Relaxed structures from a DFT study of the Zn vacancy at the threading edge (a-type) dislocation in ZnO (P63mc)

They can include metastable forms and reference structures, such as a clean host or a free molecule. Learned potentials proposed many of the starting structures, and made any amorphous part.

The defect in the perfect supercell (O336Zn335, charge -2), relaxed in r2SCAN:
671
Lattice="17.7938 -19.6126 0 21.0291 19.6126 0 0 0 10.4225" pbc="T T T"
Zn 24.268 -6.536 0.001
Zn 27.505 -6.534 0.001
Zn 12.937 -3.739 -0.001
Zn 16.175 -3.742 0.003
Zn 19.411 -3.742 0.005
Zn 22.648 -3.74 0.005
Zn 25.888 -3.734 0.003
Zn 14.556 -0.938 0.005
Zn 17.793 -0.939 0.008
Zn 21.029 -0.938 0.009
Zn 24.267 -0.936 0.006
Zn 12.942 1.866 0.003
Zn 16.176 1.865 0.009
Zn 19.411 1.865 0.011
Zn 22.646 1.865 0.009
Zn 25.881 1.867 0.004
Zn 11.325 4.67 0
Zn 14.559 4.668 0.007
Zn 17.794 4.668 0.01
Zn 21.028 4.668 0.01
Zn 24.263 4.669 0.006
Zn 27.498 4.671 -0.001
Zn 12.942 7.472 0.004
Zn 16.177 7.471 0.007
Zn 19.411 7.47 0.007
Zn 22.646 7.47 0.005
Zn 25.88 7.472 0.002
Zn 11.327 10.277 0.002
Zn 14.56 10.273 0.002
Zn 17.794 10.272 0
O 16.155 -14.916 1.904
O 19.433 -14.916 1.904
O 22.666 -14.931 1.939
O 14.543 -12.123 1.948
O 17.794 -12.129 1.928
O 21.046 -12.123 1.95
O 1.629 -0.964 1.904
O 37.194 -0.964 1.904
O 4.863 -0.939 1.928
O 33.96 -0.939 1.929
O 3.269 1.875 1.904
O 6.495 1.874 1.95
O 32.329 1.874 1.95
O 35.555 1.875 1.904
O 33.952 4.681 1.938
O 21.029 15.857 1.939
O 24.271 15.855 1.949
O 11.313 -12.133 1.962
O 24.276 -12.133 1.964
O 9.701 -9.335 1.972
O 12.935 -9.33 1.967
O 16.175 -9.333 1.96
O 19.414 -9.333 1.961
O 22.654 -9.329 1.97
O 25.887 -9.334 1.977
O 8.088 -6.537 1.971
O 11.322 -6.533 1.974
O 14.559 -6.534 1.974
O 17.794 -6.535 1.974
O 21.03 -6.534 1.977
O 24.267 -6.533 1.98
O 27.501 -6.535 1.98
O 30.734 -6.538 1.976
O 6.474 -3.739 1.959
O 9.708 -3.735 1.971
O 12.943 -3.735 1.978
O 16.177 -3.735 1.982
O 19.412 -3.735 1.983
O 22.646 -3.735 1.984
O 25.882 -3.734 1.982
O 29.115 -3.736 1.974
O 32.349 -3.739 1.961
O 8.095 -0.934 1.96
O 11.328 -0.935 1.976
O 14.561 -0.935 1.984
O 17.794 -0.935 1.987
O 21.028 -0.935 1.988
O 24.262 -0.935 1.985
O 27.496 -0.934 1.977
O 30.729 -0.934 1.962
O 9.719 1.869 1.97
O 12.948 1.867 1.982
O 16.179 1.866 1.988
O 19.411 1.866 1.989
O 22.643 1.866 1.988
O 25.875 1.867 1.982
O 29.105 1.869 1.97
O 8.101 4.675 1.965
O 11.331 4.671 1.978
O 14.562 4.668 1.986
O 17.794 4.667 1.988
O 21.027 4.667 1.988
O 24.26 4.667 1.985
O 27.492 4.67 1.977
O 30.723 4.675 1.963
O 9.713 7.476 1.976
O 12.944 7.471 1.983
O 16.177 7.468 1.985
O 19.41 7.467 1.985
O 22.644 7.467 1.983
O 25.878 7.469 1.98
O 29.11 7.473 1.973
O 11.326 10.275 1.98
O 14.558 10.269 1.98
O 17.792 10.266 1.979
O 21.028 10.265 1.977
O 24.263 10.267 1.976
O 27.498 10.27 1.975
O 16.172 13.065 1.97
O 19.41 13.062 1.965
O 22.647 13.063 1.964
O 25.885 13.065 1.968
O 17.787 15.855 1.95
O 17.794 -17.744 2.147
Zn 14.571 -15.883 2.529
Zn 17.794 -15.89 2.46
Zn 21.017 -15.883 2.529
Zn 16.176 -13.079 2.546
Zn 19.411 -13.079 2.546
Zn 3.232 -1.864 2.546
Zn 35.592 -1.864 2.546
Zn 1.606 0.942 2.46
Zn 4.849 0.936 2.546
Zn 33.974 0.937 2.546
Zn 37.217 0.942 2.46
Zn 21.029 17.76 2.53
Zn 12.944 -13.079 2.577
Zn 22.643 -13.079 2.579
Zn 11.324 -10.274 2.595
Zn 14.558 -10.274 2.588
Zn 17.794 -10.286 2.578
Zn 21.029 -10.274 2.589
Zn 24.263 -10.274 2.598
Zn 27.499 -10.273 2.605
Zn 9.704 -7.469 2.6
Zn 12.94 -7.471 2.6
Zn 16.176 -7.479 2.597
Zn 19.41 -7.479 2.598
Zn 22.647 -7.472 2.604
Zn 25.883 -7.471 2.607
Zn 29.119 -7.468 2.606
Zn 4.852 -4.668 2.588
Zn 8.082 -4.665 2.595
Zn 11.319 -4.668 2.603
Zn 14.557 -4.673 2.606
Zn 17.793 -4.676 2.608
Zn 21.029 -4.674 2.609
Zn 24.266 -4.669 2.61
Zn 27.504 -4.667 2.607
Zn 30.741 -4.664 2.598
Zn 6.459 -1.861 2.577
Zn 9.699 -1.866 2.597
Zn 12.938 -1.87 2.607
Zn 16.175 -1.872 2.612
Zn 19.411 -1.872 2.614
Zn 22.648 -1.87 2.613
Zn 25.886 -1.867 2.609
Zn 29.125 -1.865 2.599
Zn 32.364 -1.86 2.578
Zn 8.086 0.934 2.589
Zn 11.322 0.932 2.604
Zn 14.558 0.931 2.612
Zn 17.793 0.931 2.616
Zn 21.029 0.931 2.616
Zn 24.265 0.932 2.613
Zn 27.501 0.934 2.605
Zn 30.737 0.935 2.59
Zn 6.464 3.736 2.579
Zn 9.703 3.734 2.599
Zn 12.939 3.734 2.61
Zn 16.175 3.734 2.615
Zn 19.411 3.734 2.616
Zn 22.647 3.734 2.615
Zn 25.883 3.735 2.609
Zn 29.12 3.736 2.598
Zn 32.359 3.736 2.578
Zn 8.086 6.537 2.596
Zn 11.321 6.537 2.607
Zn 14.557 6.537 2.612
Zn 17.793 6.537 2.614
Zn 21.029 6.538 2.613
Zn 24.265 6.538 2.611
Zn 27.501 6.537 2.605
Zn 30.738 6.537 2.594
Zn 12.94 9.34 2.609
Zn 16.176 9.341 2.609
Zn 19.411 9.341 2.608
Zn 22.647 9.341 2.607
Zn 25.883 9.341 2.605
Zn 29.119 9.34 2.602
Zn 14.558 12.143 2.604
Zn 17.794 12.145 2.599
Zn 21.029 12.145 2.596
Zn 24.264 12.144 2.597
Zn 27.5 12.142 2.6
Zn 16.178 14.945 2.59
Zn 19.414 14.95 2.579
Zn 22.644 14.95 2.578
O 14.543 -15.867 4.507
O 21.045 -15.867 4.507
O 17.794 -15.829 4.487
O 16.169 -13.054 4.524
O 19.419 -13.054 4.525
O 3.249 -1.882 4.524
O 35.574 -1.883 4.525
O 1.658 0.912 4.487
O 4.874 0.931 4.525
O 33.949 0.931 4.525
O 37.164 0.912 4.487
O 21.029 17.729 4.507
O 12.933 -13.067 4.555
O 22.656 -13.067 4.556
O 11.318 -10.268 4.573
O 14.553 -10.264 4.565
O 17.794 -10.269 4.557
O 21.035 -10.264 4.567
O 24.271 -10.267 4.576
O 27.505 -10.27 4.584
O 9.703 -7.469 4.579
O 12.938 -7.466 4.578
O 16.176 -7.47 4.576
O 19.413 -7.47 4.577
O 22.651 -7.466 4.582
O 25.886 -7.468 4.585
O 29.12 -7.47 4.585
O 4.856 -4.677 4.565
O 8.087 -4.669 4.574
O 11.322 -4.667 4.581
O 14.558 -4.669 4.585
O 17.794 -4.67 4.587
O 21.03 -4.669 4.588
O 24.266 -4.667 4.588
O 27.501 -4.668 4.585
O 30.735 -4.67 4.577
O 6.473 -1.868 4.556
O 9.707 -1.867 4.575
O 12.942 -1.868 4.586
O 16.177 -1.869 4.591
O 19.412 -1.869 4.593
O 22.647 -1.869 4.592
O 25.882 -1.867 4.588
O 29.116 -1.867 4.577
O 32.35 -1.869 4.558
O 8.098 0.935 4.567
O 11.329 0.933 4.582
O 14.562 0.932 4.591
O 17.794 0.931 4.594
O 21.028 0.931 4.595
O 24.261 0.932 4.591
O 27.494 0.934 4.583
O 30.725 0.935 4.567
O 6.481 3.74 4.556
O 9.713 3.737 4.577
O 12.945 3.735 4.588
O 16.178 3.733 4.593
O 19.411 3.732 4.595
O 22.644 3.733 4.593
O 25.877 3.735 4.587
O 29.11 3.737 4.576
O 32.342 3.74 4.556
O 8.096 6.542 4.574
O 11.328 6.538 4.585
O 14.561 6.535 4.591
O 17.794 6.534 4.592
O 21.027 6.533 4.591
O 24.261 6.535 4.589
O 27.495 6.537 4.583
O 30.728 6.541 4.572
O 12.943 9.338 4.587
O 16.176 9.335 4.588
O 19.41 9.334 4.586
O 22.645 9.334 4.585
O 25.879 9.337 4.583
O 29.113 9.34 4.58
O 14.558 12.137 4.582
O 17.792 12.134 4.577
O 21.028 12.133 4.574
O 24.264 12.135 4.575
O 27.499 12.139 4.578
O 16.172 14.935 4.567
O 19.409 14.933 4.557
O 22.648 14.933 4.556
Zn 17.794 -17.743 4.99
Zn 16.183 -14.951 5.131
Zn 19.405 -14.951 5.131
Zn 1.613 -0.922 5.131
Zn 37.21 -0.922 5.131
Zn 3.224 1.867 5.131
Zn 35.599 1.868 5.131
Zn 22.634 -14.95 5.173
Zn 17.794 -12.161 5.172
Zn 21.023 -12.151 5.183
Zn 11.327 -12.144 5.195
Zn 14.565 -12.15 5.181
Zn 24.26 -12.145 5.197
Zn 16.179 -9.352 5.194
Zn 19.408 -9.352 5.195
Zn 9.705 -9.338 5.205
Zn 12.941 -9.343 5.2
Zn 22.646 -9.344 5.203
Zn 25.882 -9.34 5.21
Zn 8.083 -6.532 5.205
Zn 11.32 -6.537 5.207
Zn 14.559 -6.544 5.207
Zn 17.793 -6.547 5.208
Zn 21.027 -6.545 5.21
Zn 24.266 -6.539 5.213
Zn 27.504 -6.535 5.213
Zn 30.74 -6.531 5.209
Zn 6.461 -3.726 5.193
Zn 9.698 -3.733 5.205
Zn 12.938 -3.739 5.211
Zn 16.175 -3.742 5.215
Zn 19.411 -3.742 5.216
Zn 22.648 -3.74 5.217
Zn 25.887 -3.735 5.215
Zn 29.125 -3.731 5.208
Zn 32.362 -3.725 5.196
Zn 4.835 -0.923 5.172
Zn 8.075 -0.931 5.194
Zn 11.316 -0.935 5.209
Zn 14.555 -0.938 5.217
Zn 17.793 -0.939 5.22
Zn 21.029 -0.938 5.221
Zn 24.267 -0.936 5.218
Zn 27.507 -0.933 5.211
Zn 30.748 -0.93 5.196
Zn 33.988 -0.922 5.173
Zn 6.458 1.867 5.183
Zn 9.7 1.867 5.204
Zn 12.938 1.866 5.215
Zn 16.175 1.865 5.221
Zn 19.411 1.865 5.222
Zn 22.647 1.866 5.221
Zn 25.884 1.867 5.215
Zn 29.123 1.869 5.204
Zn 32.365 1.868 5.183
Zn 8.082 4.668 5.197
Zn 11.32 4.669 5.211
Zn 14.557 4.669 5.218
Zn 17.793 4.669 5.221
Zn 21.029 4.669 5.221
Zn 24.265 4.669 5.218
Zn 27.502 4.67 5.21
Zn 30.741 4.669 5.196
Zn 33.983 4.664 5.172
Zn 9.704 7.471 5.209
Zn 12.941 7.472 5.216
Zn 16.176 7.472 5.218
Zn 19.411 7.472 5.218
Zn 22.646 7.473 5.216
Zn 25.882 7.472 5.213
Zn 29.119 7.471 5.206
Zn 11.325 10.276 5.213
Zn 14.56 10.276 5.213
Zn 17.795 10.277 5.212
Zn 21.029 10.277 5.21
Zn 24.263 10.277 5.209
Zn 27.498 10.275 5.208
Zn 16.18 13.081 5.204
Zn 19.413 13.083 5.198
Zn 22.645 13.083 5.197
Zn 25.878 13.08 5.201
Zn 17.8 15.889 5.183
Zn 21.029 15.893 5.173
Zn 24.259 15.889 5.182
O 17.794 -17.744 6.997
O 16.157 -14.939 7.094
O 19.431 -14.939 7.095
O 22.66 -14.935 7.148
O 17.794 -12.146 7.149
O 1.611 -0.951 7.095
O 37.212 -0.951 7.095
O 4.848 -0.93 7.148
O 33.975 -0.93 7.149
O 3.248 1.884 7.095
O 35.575 1.884 7.095
O 33.957 4.678 7.148
O 21.029 15.863 7.148
O 11.318 -12.135 7.172
O 14.558 -12.138 7.156
O 21.03 -12.138 7.158
O 24.271 -12.135 7.174
O 9.703 -9.335 7.183
O 12.94 -9.335 7.178
O 16.178 -9.339 7.172
O 19.41 -9.339 7.173
O 22.649 -9.335 7.181
O 25.885 -9.335 7.188
O 8.088 -6.535 7.183
O 11.323 -6.535 7.185
O 14.56 -6.537 7.186
O 17.794 -6.537 7.186
O 21.028 -6.537 7.188
O 24.265 -6.535 7.191
O 27.5 -6.535 7.191
O 30.735 -6.536 7.187
O 6.471 -3.733 7.171
O 9.706 -3.735 7.183
O 12.943 -3.736 7.19
O 16.177 -3.736 7.193
O 19.411 -3.736 7.195
O 22.646 -3.736 7.195
O 25.882 -3.735 7.193
O 29.117 -3.735 7.186
O 32.352 -3.734 7.173
O 8.088 -0.934 7.172
O 11.325 -0.936 7.187
O 14.56 -0.936 7.195
O 17.794 -0.936 7.198
O 21.028 -0.936 7.199
O 24.263 -0.936 7.196
O 27.499 -0.935 7.189
O 30.735 -0.934 7.173
O 6.474 1.868 7.157
O 9.711 1.868 7.181
O 12.944 1.866 7.193
O 16.178 1.866 7.199
O 19.411 1.866 7.2
O 22.645 1.866 7.199
O 25.878 1.866 7.193
O 29.113 1.868 7.181
O 32.35 1.868 7.157
O 8.097 4.673 7.175
O 11.328 4.67 7.189
O 14.561 4.668 7.197
O 17.794 4.667 7.199
O 21.027 4.667 7.199
O 24.261 4.668 7.196
O 27.494 4.669 7.188
O 30.727 4.672 7.173
O 9.71 7.474 7.187
O 12.943 7.471 7.194
O 16.176 7.469 7.196
O 19.41 7.468 7.196
O 22.645 7.468 7.194
O 25.879 7.47 7.191
O 29.113 7.473 7.184
O 11.325 10.276 7.191
O 14.558 10.272 7.192
O 17.792 10.269 7.19
O 21.028 10.268 7.188
O 24.264 10.269 7.187
O 27.498 10.273 7.186
O 16.174 13.072 7.181
O 19.409 13.068 7.175
O 22.648 13.068 7.174
O 25.883 13.073 7.178
O 17.792 15.876 7.158
O 24.266 15.876 7.157
Zn 14.575 -15.885 7.758
Zn 17.794 -15.932 7.752
Zn 21.012 -15.886 7.758
Zn 12.951 -13.081 7.787
Zn 16.185 -13.116 7.786
Zn 19.403 -13.116 7.786
Zn 22.636 -13.082 7.788
Zn 11.326 -10.275 7.806
Zn 14.563 -10.288 7.797
Zn 17.794 -10.3 7.795
Zn 21.024 -10.288 7.799
Zn 24.261 -10.277 7.809
Zn 27.498 -10.273 7.816
Zn 9.704 -7.469 7.811
Zn 12.941 -7.475 7.81
Zn 16.177 -7.484 7.81
Zn 19.409 -7.485 7.811
Zn 22.645 -7.477 7.814
Zn 25.883 -7.471 7.817
Zn 29.12 -7.467 7.817
Zn 4.843 -4.657 7.797
Zn 8.079 -4.662 7.807
Zn 11.318 -4.669 7.814
Zn 14.557 -4.675 7.817
Zn 17.793 -4.678 7.819
Zn 21.028 -4.676 7.821
Zn 24.266 -4.671 7.821
Zn 27.505 -4.666 7.818
Zn 30.745 -4.661 7.811
Zn 6.448 -1.855 7.794
Zn 9.694 -1.864 7.809
Zn 12.936 -1.87 7.818
Zn 16.174 -1.873 7.823
Zn 19.411 -1.873 7.825
Zn 22.648 -1.871 7.824
Zn 25.888 -1.867 7.82
Zn 29.13 -1.863 7.811
Zn 32.376 -1.854 7.795
Zn 3.204 -1.839 7.786
Zn 35.62 -1.838 7.787
Zn 4.813 0.948 7.786
Zn 8.072 0.937 7.798
Zn 11.317 0.932 7.814
Zn 14.556 0.931 7.823
Zn 17.793 0.931 7.827
Zn 21.029 0.931 7.827
Zn 24.267 0.932 7.824
Zn 27.506 0.934 7.815
Zn 30.751 0.938 7.799
Zn 34.011 0.948 7.787
Zn 1.569 0.963 7.752
Zn 37.254 0.963 7.752
Zn 6.459 3.731 7.788
Zn 9.699 3.733 7.809
Zn 12.938 3.734 7.821
Zn 16.175 3.734 7.826
Zn 19.411 3.734 7.827
Zn 22.648 3.735 7.825
Zn 25.885 3.735 7.82
Zn 29.123 3.735 7.809
Zn 32.364 3.731 7.787
Zn 8.082 6.535 7.806
Zn 11.32 6.536 7.817
Zn 14.557 6.537 7.823
Zn 17.793 6.538 7.824
Zn 21.029 6.538 7.824
Zn 24.266 6.538 7.821
Zn 27.503 6.537 7.815
Zn 30.741 6.535 7.804
Zn 12.94 9.341 7.819
Zn 16.176 9.342 7.82
Zn 19.412 9.343 7.818
Zn 22.647 9.343 7.817
Zn 25.883 9.342 7.815
Zn 29.119 9.34 7.812
Zn 14.562 12.147 7.814
Zn 17.795 12.148 7.81
Zn 21.029 12.149 7.806
Zn 24.263 12.148 7.807
Zn 27.497 12.146 7.809
Zn 16.187 14.956 7.799
Zn 19.413 14.957 7.788
Zn 22.646 14.957 7.787
Zn 21.029 17.765 7.758
O 17.794 -15.647 9.62
O 1.815 0.821 9.62
O 37.007 0.821 9.62
O 14.525 -15.857 9.733
O 21.062 -15.857 9.733
O 21.029 17.708 9.733
O 12.919 -13.06 9.764
O 22.669 -13.059 9.765
O 16.143 -13.033 9.752
O 19.445 -13.033 9.752
O 11.313 -10.263 9.784
O 14.545 -10.252 9.774
O 17.794 -10.27 9.771
O 21.043 -10.252 9.775
O 24.275 -10.263 9.787
O 27.507 -10.268 9.794
O 9.701 -7.466 9.79
O 12.935 -7.461 9.788
O 16.175 -7.47 9.788
O 19.413 -7.47 9.789
O 22.653 -7.461 9.792
O 25.887 -7.465 9.796
O 29.12 -7.469 9.796
O 4.862 -4.689 9.774
O 8.086 -4.668 9.785
O 11.321 -4.665 9.792
O 14.558 -4.669 9.796
O 17.794 -4.67 9.797
O 21.03 -4.669 9.799
O 24.267 -4.665 9.799
O 27.502 -4.666 9.796
O 30.736 -4.669 9.789
O 3.253 -1.915 9.752
O 6.472 -1.867 9.77
O 9.707 -1.866 9.787
O 12.942 -1.868 9.797
O 16.177 -1.87 9.802
O 19.412 -1.87 9.803
O 22.646 -1.869 9.803
O 25.882 -1.867 9.799
O 29.116 -1.866 9.789
O 32.351 -1.868 9.771
O 35.569 -1.916 9.752
O 4.905 0.944 9.752
O 8.112 0.936 9.775
O 11.335 0.933 9.792
O 14.564 0.931 9.801
O 17.795 0.931 9.805
O 21.027 0.931 9.805
O 24.259 0.932 9.802
O 27.488 0.934 9.793
O 30.711 0.936 9.776
O 33.918 0.943 9.752
O 6.495 3.748 9.765
O 9.719 3.739 9.787
O 12.948 3.734 9.799
O 16.179 3.732 9.804
O 19.411 3.732 9.806
O 22.643 3.732 9.804
O 25.875 3.734 9.798
O 29.104 3.739 9.787
O 32.329 3.748 9.765
O 8.103 6.546 9.784
O 11.331 6.539 9.795
O 14.561 6.535 9.801
O 17.794 6.532 9.803
O 21.027 6.532 9.802
O 24.26 6.533 9.799
O 27.492 6.537 9.793
O 30.721 6.545 9.782
O 12.943 9.337 9.798
O 16.175 9.333 9.798
O 19.41 9.33 9.797
O 22.645 9.331 9.795
O 25.879 9.335 9.794
O 29.112 9.341 9.79
O 14.555 12.133 9.792
O 17.791 12.128 9.788
O 21.028 12.125 9.784
O 24.265 12.129 9.786
O 27.501 12.135 9.787
O 16.166 14.923 9.776
O 19.41 14.917 9.765
O 22.647 14.918 9.765
Zn 16.196 -14.98 10.341
Zn 19.392 -14.98 10.341
Zn 1.594 -0.896 10.341
Zn 37.229 -0.896 10.341
Zn 3.192 1.871 10.341
Zn 35.63 1.872 10.341
Zn 22.648 -14.942 10.383
Zn 17.794 -12.181 10.365
Zn 11.318 -12.138 10.406
Zn 14.547 -12.138 10.392
Zn 21.04 -12.139 10.393
Zn 24.27 -12.139 10.408
Zn 16.178 -9.356 10.402
Zn 19.409 -9.356 10.403
Zn 9.701 -9.335 10.416
Zn 12.936 -9.336 10.411
Zn 22.651 -9.338 10.414
Zn 25.886 -9.337 10.421
Zn 8.082 -6.531 10.415
Zn 11.318 -6.534 10.418
Zn 14.559 -6.544 10.417
Zn 17.793 -6.548 10.418
Zn 21.027 -6.545 10.42
Zn 30.741 -6.53 10.419
Zn 6.457 -3.724 10.402
Zn 9.697 -3.731 10.415
Zn 29.127 -3.73 10.418
Zn 32.366 -3.723 10.404
Zn 4.818 -0.913 10.365
Zn 8.072 -0.928 10.403
Zn 11.316 -0.935 10.419
Zn 27.508 -0.933 10.421
Zn 30.752 -0.927 10.404
Zn 34.005 -0.912 10.366
Zn 6.477 1.877 10.393
Zn 9.709 1.869 10.414
Zn 29.115 1.871 10.414
Zn 32.346 1.878 10.393
Zn 8.091 4.674 10.409
Zn 30.732 4.674 10.408
Zn 33.969 4.672 10.382
Zn 9.71 7.474 10.42
Zn 29.114 7.473 10.417
Zn 21.029 10.271 10.421
Zn 24.263 10.272 10.42
Zn 27.497 10.274 10.419
Zn 16.178 13.073 10.414
Zn 19.413 13.072 10.409
Zn 22.645 13.072 10.408
Zn 25.88 13.073 10.412
Zn 17.799 15.869 10.393
Zn 21.029 15.878 10.383
Zn 24.26 15.868 10.392
